Computed values

NaLi3I4 [Pmn21]; r²SCAN+rVV10; cell volume per atom: 34.4 A^3/atom
PbGeF4 [P4/nmm]; HSE; theoretical energy gap: 4.84 eV
AgI-IV; r²SCAN+rVV10; min. optical phonon freq.: 31 cm^-1; top of the phonon spectrum at Γ with the LO–TO correction applied: 135 cm^-1; ν(Ag) for oscillation in unison with its own images: 73 cm^-1
Ti₃Tc₃BP₂ [P-62m, No. 189]; r²SCAN; ΔEf: -1.08 eV/atom